Simulation summary

Q: What does r²SCAN give for W substituting for Sc in Sc2NO [R-3m] (1 in 26)?
A: The ΔE_sub is 4.70 eV.

Q: What does r²SCAN+rVV10 give for Sn replacing Sb (Sn_Sb) in K4Cu2SbBi [Amm2] (1 in 4) (remark: doubtful)?
A: The total spin magnetic moment of the cell is 0.500 μ_B and the largest local magnetic moment (spin contribution) is 0.057 μ_B.

Q: What does AM05 give for ScSi [Pnma]?
A: The N(E) within ~0.4 eV of EF is 0.521 states/eV per atom.

Q: What does r²SCAN give for a (1 0 0)-oriented surface of V7Mo2 [C2/m] (4.5 Å film)?
A: The surface formation energy is 3.00 J m⁻².

Q: What does PET-OMat-S (machine-learned potential) give for TiVAl2 [I4/mmm]?
A: The B0 is 145 GPa.

Task: estimate the MACE-MPA-0 (machine-learned potential) result for a neutral Y antisite on the Ru site (Y_Ru) in YRuSi [P4/nmm] (24-atom cell, from the pure elements).
Answer: formation enthalpy 2.38 eV

Q: What does HSE06 give for a neutral W-on-Mo antisite (site 4 of 4) in TaW5Mo3 [P-1] (36-atom cell)?
A: The N(E) within ~0.4 eV of EF is 0.337 states/eV per atom.

Q: What does PET-OMAD-S (machine-learned potential) give for Cu replacing Ga (Cu_Ga) in La4Ga2Al [R-3m] (1 in 8)?
A: The ΔE_sub is 0.51 eV.

Task: estimate the PBEsol result for LaCuO3 [Ama2].
Answer: Hill shear modulus 54.23 GPa, Hill Young's modulus EH 142.2 GPa, Voigt-Reuss-Hill Poisson ratio ν_VRH 0.311, polycrystalline longitudinal sound velocity 5.690 km s⁻¹ and polycrystalline transverse sound velocity 2.981 km s⁻¹

Task: estimate the AM05 result for a (0 0 1)-oriented surface of ZnTa2O6 [P42/mnm] (4.6 Å film).
Answer: electron affinity (EA) 7.16 eV

Q: What does BEEF-vdW give for Nb4Rh4AsP3 [Pm]?
A: The enthalpy of formation is -0.80 eV atom⁻¹.

Q: What does r²SCAN give for Ge replacing Ga (Ge_Ga) (12-fold site) in HfIrGa5 [P4/mmm] (10% Ge)?
A: The N(E) within ~0.4 eV of EF is 0.346 states/eV per atom.

Q: What does PBEsol give for Sc replacing Zr (Sc_Zr) in Zr2AuGe2 [P4/mbm] (1 in 12)?
A: The N(E) within ~0.4 eV of EF is 0.399 states/eV per atom.

Task: estimate the r²SCAN result for ordered Ta0.5Nb0.5Ni [Imma].
Answer: B0 216 GPa

Task: estimate the HSE12 result for a (11-20)-oriented surface of BaNi2Si [P63/mmc] (10.0 Å film).
Answer: work function φ 2.69 eV

Task: estimate the r²SCAN result for a (11-20)-oriented surface of V2Ru3Ge2 [R3m] (10.4 Å film).
Answer: N(E) within ~0.2 eV of EF 0.481 states/eV per atom